PET-OMAD-S (machine-learned potential) predicts that InAl2P3 (space group Pmn21) has a Debye temperature from elastic constants of 399.5 K.

PET-OMat-S (machine-learned potential) gives BaRuTe (space group P-6m2) a second-order elastic constant C44 of 18.03 GPa and a Hill-averaged Poisson ratio of 0.406.